First-principles data

Task: estimate the LAK on r2SCAN geometries result for an O atom (bonded to 4 Zn at 1.90 to 2.08 Å) in amorphous Ga-Zn oxide (Ga:Zn = 1:1) (defect-free, quenched sample 1) (remark: such values missed their lab check; a learned potential made the glass).
Answer: NQCC C_Q for ¹⁷O 1.66 MHz

Q: What does r2SCAN give for an O atom (bonded to 2 Ga and 1 Zn; 3.44 Å from the defect) at interstitial H (charge +1; as a hydroxyl; nearest metals Zn at 2.3 Å, In at 2.7 Å, In at 2.7 Å, In at 2.8 Å and Zn at 3.0 Å) in amorphous InGaZnO4 generated with a cooling rate of 3 K/ps (remark: such values missed their lab check; a learned potential made the glass)?
A: The NQCC C_Q for ¹⁷O is 4.98 MHz and the EFG asymmetry parameter η is 0.68.

Q: What does r2SCAN give for an O atom (bonded to 1 In and 2 Ga at 1.81 to 2.32 Å) in amorphous In-Ga mixed oxide with a molar In-to-Ga ratio of 1:1 (defect-free, quenched sample 2) (remark: such values missed their lab check; a learned potential made the glass)?
A: The NQCC C_Q for ¹⁷O is -3.85 MHz and the EFG asymmetry parameter η is 0.79.

Task: estimate the r2SCAN with semicore states result for an O atom (bonded to 4 Zn at 1.95 to 2.09 Å) in amorphous Ga-Zn mixed oxide with a molar Ga-to-Zn ratio of 1:2 (defect-free, quenched sample 2) (remark: such values missed their lab check; a learned potential made the glass).
Answer: NQCC C_Q for ¹⁷O -1.83 MHz

Task: estimate the r2SCAN with semicore states result for an O atom (bonded to 2 In and 1 Ga at 1.82 to 2.18 Å) in amorphous In-Ga-Zn-O (In:Ga:Zn = 3:1:1) (defect-free, quenched sample 3) (remark: such values missed their lab check; a learned potential made the glass).
Answer: NQCC C_Q for ¹⁷O 3.63 MHz

Q: What does r2SCAN give for an O atom (bonded to 3 In and 1 Zn at 1.94 to 2.33 Å) in amorphous In-Ga-Zn-O (In:Ga:Zn = 3:1:2) (defect-free, quenched sample 7) (remark: such values missed their lab check; a learned potential made the glass)?
A: The NQCC C_Q for ¹⁷O is -3.39 MHz and the EFG asymmetry parameter η is 0.10.

Task: estimate the LAK on r2SCAN geometries result for an O atom (bonded to 2 In and 2 Ga at 1.88 to 2.41 Å) in amorphous In-Ga-Zn-O (In:Ga:Zn = 1:2:1) (defect-free, quenched sample 2) (remark: such values missed their lab check; a learned potential made the glass).
Answer: NQCC C_Q for ¹⁷O 3.36 MHz

Task: estimate the LAK on r2SCAN geometries result for an O atom (bonded to 2 In and 2 Zn; 2.79 Å from the defect) at an O vacancy (charge 0; the missing O was bonded to 2 In and 2 Zn; nearest metals In at 1.7 Å, In at 2.2 Å, Zn at 2.2 Å, Zn at 2.6 Å and In at 3.4 Å) in amorphous In-Ga-Zn oxide (In:Ga:Zn = 4:2:3) (remark: such values missed their lab check; a learned potential made the glass).
Answer: NQCC C_Q for ¹⁷O 2.91 MHz

Task: estimate the LAK on r2SCAN geometries result for an O atom (bonded to 3 Ga; 2.00 Å from the defect) at interstitial H (charge -1; as a hydroxyl; nearest metals Ga at 2.6 Å, Ga at 2.6 Å, Ga at 2.8 Å, Ga at 2.9 Å and Ga at 3.1 Å) in amorphous Ga2O3 (remark: such values missed their lab check; a learned potential made the glass; metals trap two of the electrons, and in HSE06 such forms are almost never as stable as charge +1; includes a lasting rearrangement of the glass).
Answer: NQCC C_Q for ¹⁷O 3.28 MHz

Q: What does LAK on r2SCAN geometries give for an O atom (bonded to 2 In and 2 Zn; 3.16 Å from the defect) at an O vacancy holding one H (charge +1; as H on metal; the missing O was bonded to 1 In and 3 Zn; nearest metals Zn at 1.9 Å, Zn at 1.9 Å, Zn at 2.5 Å, In at 2.7 Å and In at 3.3 Å) in amorphous In-Zn oxide (In:Zn = 1:3) (remark: such values missed their lab check; a learned potential made the glass; the structure isn't a minimum in HSE06; the sign means little, as η is near 1)?
A: The NQCC C_Q for ¹⁷O is 1.53 MHz.

Task: estimate the LAK on r2SCAN geometries result for an O atom (neighbours Ga at 1.86 Å (which has 4 O), In at 2.08 Å (5 O), In at 2.15 Å (6 O); 2.49 Å from the defect) at interstitial H (charge -1; as H on metal; nearest metals In at 1.8 Å, Ga at 2.0 Å, Ga at 2.6 Å, Zn at 2.8 Å and In at 3.4 Å) in amorphous In-Ga-Zn oxide (In:Ga:Zn = 5:1:3) (remark: such values missed their lab check; a learned potential made the glass; usually not the lowest form at this charge).
Answer: NQCC C_Q for ¹⁷O 5.08 MHz and EFG asymmetry parameter η 0.34

Q: What does r2SCAN give for an O atom (bonded to 2 In and 1 Ga; 3.41 Å from the defect) at interstitial H (charge -1; as a hydroxyl; nearest metals In at 2.5 Å, In at 2.7 Å, In at 2.7 Å, In at 2.7 Å and In at 2.8 Å) in amorphous In-Ga oxide (In:Ga = 3:1) (remark: such values missed their lab check; a learned potential made the glass; it may ionize in a larger cell; metals trap two of the electrons, and in HSE06 such forms are almost never as stable as charge +1)?
A: The NQCC C_Q for ¹⁷O is 4.42 MHz and the EFG asymmetry parameter η is 0.48.

Task: estimate the HSE06 on r2SCAN geometries result for an O atom (bonded to 2 In and 1 Ga; 3.72 Å from the defect) at interstitial H (charge -1; as a hydroxyl; nearest metals Zn at 2.3 Å, Zn at 2.4 Å, In at 2.5 Å, Ga at 2.6 Å and Ga at 2.8 Å) in amorphous In-Ga-Zn-O (In:Ga:Zn = 1:1:2) (remark: such values missed their lab check; a learned potential made the glass; it may ionize in a larger cell; metals trap two of the electrons, and in HSE06 such forms are almost never as stable as charge +1).
Answer: NQCC C_Q for ¹⁷O 5.50 MHz

Q: What does HSE06 on r2SCAN geometries give for an O atom (bonded to 3 Ga; 3.15 Å from the defect) at an O vacancy (charge 0; the missing O was bonded to 3 Ga; nearest metals Ga at 1.5 Å, Ga at 1.8 Å, Ga at 2.1 Å, Ga at 3.2 Å and Ga at 3.5 Å) in amorphous In-Ga mixed oxide with a molar In-to-Ga ratio of 1:5 (remark: such values missed their lab check; a learned potential made the glass)?
A: The NQCC C_Q for ¹⁷O is 3.65 MHz.

Q: What does LAK on r2SCAN geometries give for an O atom (neighbours In at 2.07 Å (which has 5 O), In at 2.10 Å (6 O), In at 2.13 Å (6 O); 2.88 Å from the defect) at an O vacancy (charge 0; the missing O was bonded to 3 In; nearest metals In at 1.9 Å, In at 2.0 Å, In at 2.3 Å, In at 3.5 Å and In at 3.8 Å) in amorphous In-Ga-Zn-O (In:Ga:Zn = 10:1:1) (remark: such values missed their lab check; a learned potential made the glass; it may ionize in a larger cell)?
A: The NQCC C_Q for ¹⁷O is 5.37 MHz and the EFG asymmetry parameter η is 0.24.

Q: What does HSE06 on r2SCAN geometries give for an O atom (bonded to 3 Ga; 2.33 Å from the defect) at interstitial H (charge +1; as a hydroxyl; nearest metals Ga at 2.5 Å, Zn at 2.6 Å, Ga at 2.8 Å, Ga at 3.4 Å and Zn at 3.5 Å) in amorphous Ga-Zn mixed oxide with a molar Ga-to-Zn ratio of 5:1 (remark: such values missed their lab check; a learned potential made the glass; includes a lasting rearrangement of the glass)?
A: The NQCC C_Q for ¹⁷O is 2.98 MHz.